DFT results

[r2SCAN] YSi3N5 (space group P2_12_12_1): electronic part of the relative permittivity (εel) = 4.81, ε_ion = 10.0, n = 2.19, optical birefringence = 0.010, sub-bandgap reflectance = 0.140, optical polarizability = 13.6 Å³ per formula unit